First-principles data

With r2SCAN, we obtain for Cr<sub>2</sub>MnAuN in Pmm2, #25 a formation energy of -0.5 eV/atom. Calculations on Ba<sub>2</sub>GdO<sub>4</sub> in I4/mmm, #139 with r2SCAN yield a states at the Fermi level of 0.65 per eV per atom. Calculations on Cu<sub>2</sub>AuSn in Ama2, #40 with r2SCAN yield a reflectance (450 nm) of 61 %, a reflectance (550 nm) of 66 %, a reflectance (633 nm) of 67 % and a reflectance (650 nm) of 67 %. With r2SCAN, we obtain for Pd<sub>3</sub>PtAl<sub>3</sub>Ge in R3, #146 an interband ε2 (0.5 eV) of 12, an interband ε2 (0.75 eV) of 7.0, an interband ε2 (1 eV) of 20, an interband ε2 (1.25 eV) of 26, an interband ε2 (1.5 eV) of 28 and an interband ε2 (2 eV) of 27. Calculations on Ca<sub>3</sub>V<sub>2</sub>Cu<sub>2</sub>P<sub>4</sub> in P-3m1, #164 with r2SCAN (remark: With all its spins parallel, the crystal lies 95 meV per spin above this order in r2SCAN, which is far less than in the model. So its spins don't follow the model, and none of these values can be relied on) yield a mean spins with what they induce (V) of 1.74 μB. With r²SCAN+rVV10, we obtain for Rb5Nb2S4Br9 in Immm a mean electron effective mass of 5.00 m_e. With r2SCAN, we obtain for YMnNiSi<sub>2</sub> in I-4m2, #119 a mean field temperature of 469 K, a Curie Weiss temperature of 469 K and a magnon bandwidth of 117 meV. With r2SCAN, we obtain for Ca<sub>2</sub>Ag<sub>3</sub>Al<sub>5</sub> in Ibam, #72 a field gradient Vzz (Ca) of 1.38 ×10²¹ V/m², a field gradient's asymmetry (Ca) of 0.11, a quadrupole coupling size (Ca) of 1.36 MHz and a highest NQR line (Ca) of 0.291 MHz.